DFT results

SiCl₂ on clean W(110), associative (non-dissociative) adsorption at 0.88 nm⁻²; rev-vdW-DF2 (remark: at best metastable, as a reacted form is lower in r2SCAN+rVV10); minimum Si-W distance between adsorbate Si and surface W 2.43 Å